{"compound": "unmodified copper (111)", "system": "ordered monolayer of the carboxylic acid C11H5F17O2 (R-COOH → RCOO* + ½ H2, R = 1H,1H,2H,2H-perfluorodecyl), 3.04 molecules per nm², 1 per cell", "method": "optB88-vdW on rev-vdW-DF2 geometries", "remark": "this kind of calculation missed its lab check; such changes were mostly too negative; noisy by about 0.05 eV", "change in work function on coating [eV]": 0.89}
{"compound": "bare monoclinic HfO2(001) substrate", "system": "ordered monolayer of the thiol C12H23F3S (R-SH → RS* + H*, R = 12,12,12-trifluorododecyl, H* on a surface anion), 3.79 molecules per nm², 1 per cell", "method": "BEEF-vdW on rev-vdW-DF2 geometries", "remark": "this kind of calculation missed its lab check; such changes were mostly too negative", "change in work function on coating (the step in the vacuum level, with no band bending) [eV]": 1.45}
{"compound": "clean α-Al2O3(0001) surface", "system": "ordered monolayer of the amine C12H27N (R-NH2 → RNH2*, R = dodecyl), 3.41 molecules per nm², 2 per cell", "method": "BEEF-vdW on rev-vdW-DF2 geometries", "remark": "this kind of calculation missed its lab check; such changes were mostly too negative", "change in work function on coating (the step in the vacuum level, with no band bending) [eV]": -2.35}
{"compound": "unmodified ruthenium (0001)", "system": "ordered monolayer of the thiol C11H24S (R-SH → RS* + ½ H2, R = undecyl), 5.29 molecules per nm², 1 per cell", "method": "BEEF-vdW on rev-vdW-DF2 geometries", "remark": "this kind of calculation missed its lab check; such changes were mostly too negative", "change in work function on coating [eV]": -2.27}